Calculated properties

rock-salt scandium monoselenide by GGA-PBEsol (remark: doubtful) -> resistivity at 300 K 49.9 μΩ cm
rhombohedral Ba2BrCuO2 (R-3m) by LDA -> computed band gap 2.20 eV